crystal  symmetry  theory  result
tetragonal TaPt6In  #123  DFT-r2SCAN  electrons per atom (filled shells, In 5p) 2.1; band centre from the Fermi level (filled shells, In 5p) -4.95 eV
tetragonal MgPdPt4As  #123  DFT-r2SCAN  electrons per atom (filled shells, Pd 4d) 9.4; band centre from the Fermi level (filled shells, Pd 4d) -2.65 eV; electrons per atom (filled shells, Pt 5d) 9.0; band centre from the Fermi level (filled shells, Pt 5d) -3.11 eV; electrons per atom (filled shells, As 4s) 1.6; band centre from the Fermi level (filled shells, As 4s) -12.52 eV
cubic ScHfCoCu  #216  DFT-r2SCAN  electrons per atom (filled shells, Sc 3d) 1.9; band centre from the Fermi level (filled shells, Sc 3d) -2.05 eV; electrons per atom (filled shells, Hf 5d) 3.2; band centre from the Fermi level (filled shells, Hf 5d) -2.21 eV; electrons per atom (filled shells, Co 3d) 7.8; band centre from the Fermi level (filled shells, Co 3d) -2.12 eV
cubic CuMg3O4  #221  DFT-r2SCAN  electrons per atom (filled shells, Cu 3d) 9.3; band centre from the Fermi level (filled shells, Cu 3d) -2.62 eV; electrons per atom (filled shells, O 2p) 5.4; band centre from the Fermi level (filled shells, O 2p) -4.23 eV
monoclinic C13H14BrNO  #4  r²SCAN+rVV10  electrons per atom (filled shells, C 2p) 2.8; band centre from the valence band top (filled shells, C 2p) -5.23 eV; electrons per atom (filled shells, H 1s) 0.7; band centre from the valence band top (filled shells, H 1s) -5.72 eV; electrons per atom (filled shells, O 2p) 4.6; band centre from the valence band top (filled shells, O 2p) -3.68 eV
YbYAgS3  C2/m  DFT-r2SCAN  electrons per atom (filled shells, Ag 4d) 9.8; band centre from the Fermi level (filled shells, Ag 4d) -5.03 eV; electrons per atom (filled shells, Yb 5d) 1.5; electrons per atom (filled shells, Yb 4f) 13.7; band centre from the Fermi level (filled shells, Yb 4f) -0.10 eV; electrons per atom (filled shells, Y 4d) 1.8
tetragonal La2YAg2  #127  DFT-r2SCAN  electrons per atom (filled shells, Ag 4d) 9.7; band centre from the Fermi level (filled shells, Ag 4d) -5.24 eV
KBa3NbO6  R-3c  DFT-r2SCAN  electrons per atom (filled shells, O 2p) 5.2; band centre from the valence band top (filled shells, O 2p) -1.24 eV
orthorhombic Ca2Ag4Al3  #64  DFT-r2SCAN  electrons per atom (filled shells, Ag 4d) 9.8; band centre from the Fermi level (filled shells, Ag 4d) -5.49 eV; electrons per atom (filled shells, Al 3p) 2.8; band centre from the Fermi level (filled shells, Al 3p) -2.73 eV
monoclinic SrCr(AsO4)2  #12  r²SCAN+U  electrons per atom (filled shells, O 2p) 5.0; band centre from the valence band top (filled shells, O 2p) -2.66 eV
monoclinic Na3CePa2Te6  #12  r²SCAN+rVV10  electrons per atom (filled shells, Te 5s) 1.7; band centre from the Fermi level (filled shells, Te 5s) -11.64 eV; electrons per atom (filled shells, Te 5p) 4.6; band centre from the Fermi level (filled shells, Te 5p) -3.26 eV
triclinic C20H20F6O4PS8  #2  r²SCAN+rVV10  electrons per atom (filled shells, C 2p) 2.6; band centre from the Fermi level (filled shells, C 2p) -6.86 eV; electrons per atom (filled shells, H 1s) 0.6; band centre from the Fermi level (filled shells, H 1s) -6.86 eV; electrons per atom (filled shells, P 3p) 0.8; band centre from the Fermi level (filled shells, P 3p) -9.94 eV
GaZrMoO6  P42nm  r²SCAN+U  electrons per atom (filled shells, Mo 4d) 3.4; band centre from the valence band top (filled shells, Mo 4d) -4.12 eV; electrons per atom (filled shells, O 2p) 4.9; band centre from the valence band top (filled shells, O 2p) -3.11 eV
BaCaAu2Ge2  P-3m1  DFT-r2SCAN  electrons per atom (filled shells, Ge 4p) 3.6; band centre from the Fermi level (filled shells, Ge 4p) -2.38 eV
Ba3In2O5F2  I4/mmm  DFT-r2SCAN  electrons per atom (filled shells, O 2p) 5.2; band centre from the valence band top (filled shells, O 2p) -1.74 eV; electrons per atom (filled shells, F 2p) 5.8; band centre from the valence band top (filled shells, F 2p) -4.21 eV
hexagonal HfTe  #187  DFT-r2SCAN  electrons per atom (filled shells, Hf 5d) 3.3; band centre from the Fermi level (filled shells, Hf 5d) -3.01 eV; electrons per atom (filled shells, Te 5s) 1.6; band centre from the Fermi level (filled shells, Te 5s) -13.18 eV; electrons per atom (filled shells, Te 5p) 4.2; band centre from the Fermi level (filled shells, Te 5p) -4.93 eV
orthorhombic CaY2Se4  #63  r²SCAN+rVV10  electrons per atom (filled shells, Y 4d) 1.8; electrons per atom (filled shells, Se 4p) 4.9; band centre from the valence band top (filled shells, Se 4p) -2.00 eV
rhombohedral NdH2I  #166  r²SCAN+rVV10  electrons per atom (filled shells, Nd 5d) 2.0; band centre from the valence band top (filled shells, Nd 5d) -2.98 eV; electrons per atom (filled shells, H 1s) 1.2; band centre from the valence band top (filled shells, H 1s) -3.21 eV; electrons per atom (filled shells, I 5p) 5.2; band centre from the valence band top (filled shells, I 5p) -2.44 eV
La2MgPt3Si4  P-4m2  DFT-r2SCAN  electrons per atom (filled shells, La 5d) 2.3; band centre from the Fermi level (filled shells, La 5d) -2.76 eV; electrons per atom (filled shells, La 4f) 0.2; band centre from the Fermi level (filled shells, La 4f) -1.97 eV; electrons per atom (filled shells, Pt 5d) 8.9; band centre from the Fermi level (filled shells, Pt 5d) -4.14 eV
monoclinic La6RuSe5  #12  r²SCAN+rVV10  electrons per atom (filled shells, Se 4p) 4.5; band centre from the Fermi level (filled shells, Se 4p) -4.12 eV
tetragonal YPt7Sn2P2  #139  DFT-r2SCAN  electrons per atom (filled shells, Y 4d) 2.3; band centre from the Fermi level (filled shells, Y 4d) -3.75 eV; electrons per atom (filled shells, Pt 5d) 8.9; band centre from the Fermi level (filled shells, Pt 5d) -3.69 eV; electrons per atom (filled shells, Sn 5s) 1.6; band centre from the Fermi level (filled shells, Sn 5s) -6.98 eV
KSn(C2O4)F  P21/c  r²SCAN+rVV10  electrons per atom (filled shells, K 3p) 6.0; band centre from the valence band top (filled shells, K 3p) -11.82 eV; electrons per atom (filled shells, Sn 5s) 1.7; band centre from the valence band top (filled shells, Sn 5s) -3.52 eV; electrons per atom (filled shells, Sn 5p) 1.1; band centre from the valence band top (filled shells, Sn 5p) -3.39 eV
orthorhombic ScPd8Sn2  #71  DFT-r2SCAN  electrons per atom (filled shells, Sn 5p) 2.6; band centre from the Fermi level (filled shells, Sn 5p) -3.81 eV
hexagonal La3Mg3Pt2Au  #189  DFT-r2SCAN  electrons per atom (filled shells, La 5d) 2.4; band centre from the Fermi level (filled shells, La 5d) -2.22 eV; electrons per atom (filled shells, La 4f) 0.2; band centre from the Fermi level (filled shells, La 4f) -1.96 eV; electrons per atom (filled shells, Pt 5d) 9.0; band centre from the Fermi level (filled shells, Pt 5d) -3.40 eV
monoclinic Zr2Mo4Zn3C3  #15  DFT-r2SCAN  electrons per atom (filled shells, Zr 4d) 3.1; band centre from the Fermi level (filled shells, Zr 4d) -2.66 eV; electrons per atom (filled shells, Mo 4d) 5.3; band centre from the Fermi level (filled shells, Mo 4d) -3.28 eV; electrons per atom (filled shells, Zn 3d) 9.9; band centre from the Fermi level (filled shells, Zn 3d) -7.20 eV
orthorhombic Y3Co2Si7  #38  DFT-r2SCAN  electrons per atom (filled shells, Y 4d) 2.4; band centre from the Fermi level (filled shells, Y 4d) -3.03 eV; electrons per atom (filled shells, Co 3d) 8.1; band centre from the Fermi level (filled shells, Co 3d) -2.23 eV; electrons per atom (filled shells, Si 3p) 2.8; band centre from the Fermi level (filled shells, Si 3p) -3.68 eV
tetragonal Mg2MoCo5B2  #127  DFT-r2SCAN  electrons per atom (filled shells, Mo 4d) 5.4; band centre from the Fermi level (filled shells, Mo 4d) -3.10 eV; electrons per atom (filled shells, Co 3d) 7.9; band centre from the Fermi level (filled shells, Co 3d) -2.11 eV; electrons per atom (filled shells, B 2p) 2.8; band centre from the Fermi level (filled shells, B 2p) -4.40 eV
monoclinic LiBa2ReN4  #11  DFT-r2SCAN  electrons per atom (filled shells, Ba 5p) 6.0; band centre from the valence band top (filled shells, Ba 5p) -11.65 eV; electrons per atom (filled shells, Re 5d) 4.5; band centre from the valence band top (filled shells, Re 5d) -3.86 eV; electrons per atom (filled shells, N 2p) 4.3; band centre from the valence band top (filled shells, N 2p) -1.93 eV
monoclinic La4Ir2Cu  #12  DFT-r2SCAN  electrons per atom (filled shells, Cu 3d) 9.7; band centre from the Fermi level (filled shells, Cu 3d) -3.13 eV
Sr2IrPt3As4  P-4m2  DFT-r2SCAN  electrons per atom (filled shells, Ir 5d) 8.1; band centre from the Fermi level (filled shells, Ir 5d) -2.74 eV; electrons per atom (filled shells, Pt 5d) 8.9; band centre from the Fermi level (filled shells, Pt 5d) -3.87 eV; electrons per atom (filled shells, As 4s) 1.7; band centre from the Fermi level (filled shells, As 4s) -11.82 eV
Sr2(CN2)ICl  Cm  DFT-r2SCAN  electrons per atom (filled shells, Cl 3p) 5.8; band centre from the valence band top (filled shells, Cl 3p) -1.86 eV
rhombohedral CsRb2SbCl6  #146  r²SCAN+rVV10  electrons per atom (filled shells, Sb 5p) 1.9; electrons per atom (filled shells, Cl 3p) 5.6; band centre from the valence band top (filled shells, Cl 3p) -1.93 eV